Task: estimate the optB88-vdW//rev-vdW-DF2 result for the reaction H2* → 2 H* on Ir(211) precovered with 2.2 acac per nm² (1.82 nm² cell, acac: acetylacetonate) (remark: the same calculation in rev-vdW-DF2 missed its lab check on clean surfaces' barriers; it may split as it lands; the saddle is mainly another motion than the bond's breaking).
Answer: activation energy (E_a) relative to the adsorbed reactant state 0.23 eV